Simulation summary

formula & symmetry & system & functional & remark & result \\
\hline
shandite-type Rh3Pb2Se2 & - & r2SCAN-optimized geometry & PBEsol + Boltzmann transport with a constant relaxation time & the same calculation in r2SCAN missed its lab check on Hall coefficients for a constant mean free path; the mean Hall coefficient's sign depends on the scattering that is assumed & ordinary weak-field Hall coefficient at 295 K (negative if electron-like) (field along a) -0.964 ×10⁻¹⁰ m³/C; ordinary weak-field Hall coefficient at 295 K (negative if electron-like) (field along c) 2.77 ×10⁻¹⁰ m³/C; ordinary weak-field Hall coefficient at 295 K (negative if electron-like) (averaged over directions) 0.279 ×10⁻¹⁰ m³/C \\
YOsB2 & Pnma, No. 62 & r2SCAN-optimized geometry with lattice parameters b < a < c & PBEsol + Boltzmann transport with a constant mean free path & the same calculation in r2SCAN missed its lab check; a component's sign depends on the scattering that is assumed & ordinary weak-field Hall coefficient at 295 K (negative if electron-like) (field along a) -6.76 ×10⁻¹⁰ m³/C; ordinary weak-field Hall coefficient at 295 K (negative if electron-like) (field along b) 4.30 ×10⁻¹⁰ m³/C; ordinary weak-field Hall coefficient at 295 K (negative if electron-like) (field along c) -0.771 ×10⁻¹⁰ m³/C; ordinary weak-field Hall coefficient at 295 K (negative if electron-like) (averaged over directions) -1.08 ×10⁻¹⁰ m³/C \\